Calculated properties

According to r²SCAN, Ti3O4 (Cmcm) has a formation enthalpy of -3.0 eV per atom.
At the r2SCAN+U level, Mn2CrO6 (P21/c, monoclinic) shows a largest atom-resolved magnetic moment of 2.54 Bohr magnetons, a μ_0M_s of 0.00 T and a ferromagnetic stabilization energy relative to the lowest competing magnetic order of -12.2 meV per magnetic atom.
At the HSEsol level, CsAlTeS (Ima2, orthorhombic) shows a formation enthalpy of -1.1 eV per atom.
According to r2SCAN+U, La2MnGeO6 (R-3, rhombohedral) has a mass density of 6.76 g/cc and an energy above the lowest-energy combination of other phases of 4 meV per atom.
At the r²SCAN level, LiNbTeO6 (R3, rhombohedral) shows a formation enthalpy of -2.0 eV per atom.
According to r2SCAN+U, Tl4Ti3F13 (I-4m2, tetragonal) has a formation enthalpy of -3.0 eV per atom.
According to r²SCAN, BaCdH4 (Cc, monoclinic) has an energy above the lowest-energy combination of other phases of 25 meV per atom.
According to r²SCAN, SrNi2Si2 (I4/mmm) has a bulk modulus B_0 of 70 GPa.
At the r²SCAN level, Mn2FeIrSi (P21) shows a volume of 14 Å^3/atom.
According to r²SCAN, RbNaNiO3 (C2/c, monoclinic) has a net spin moment of 0.0 μ_B/atom.
At the DD-r2SCANH with spin-orbit coupling level, InAlN2 (I-42d, tetragonal) shows a smallest vertical gap relative to the band gap E_g, both from DD-r2SCANH of 0.00 eV.
According to LDA, Ca2PtAu (Fm-3m) (compare: structure) has a V_0 (LDA) of 20.50 Å^3/atom and a LDA formation energy of -0.850 eV per atom.
At the r²SCAN level, Y2PtAs2 (P63/mmc, hexagonal) shows a mass density of 7.80 g/cc, an energy above the lowest-energy combination of other phases of 34 meV per atom, a cohesive energy per atom of 5.45 eV per atom and a density of states at the Fermi level of 0.19 per eV per atom.
According to r2SCAN+U, Cr8O21 (P-1) has a formation enthalpy of -1.7 eV per atom. Experiment gives it a formation enthalpy of -4743.6 kJ/mol (298 K).
According to r²SCAN, LiCrGeS4 (Imma, orthorhombic) has a net spin moment of 0.0 μ_B/atom.
At the HSE level, Na5TlO3 (P3m1, trigonal) shows a volume of 17 Å^3/atom.
At the r2SCAN+U level, MoF4 (Im-3m, cubic) shows a net spin moment of 0.0 μ_B/atom.
At the r2SCAN+rVV10 level, SrCaO2 (R-3m, rhombohedral) shows a formation enthalpy of -3.1 eV per atom.
At the r²SCAN level, La2AuNBr2 (Ibam, orthorhombic) shows a modulus of rigidity of 16 GPa and a Young modulus of 43 GPa.
At the r2SCAN+rVV10 level, Rb5LiO2S (P4/mmm, tetragonal) shows a volume of 30 Å^3/atom.
At the r²SCAN level, RbBeAs (P4/nmm, tetragonal) shows a formation enthalpy of -0.4 eV per atom.
According to r²SCAN, Sr2CaNbN3 (Cmcm, orthorhombic) has a mass density of 4.34 g/cc, an energy above the lowest-energy combination of other phases of 62 meV per atom and a cohesive energy per atom of 4.87 eV per atom.
According to r2SCAN+U, MnPtF8 (C2, monoclinic) has a calculated band gap E_g of 1.5 eV.
At the GGA-PBE level, BaAu2O4 (I41/a, tetragonal) shows a formation enthalpy of -1.1 eV per atom.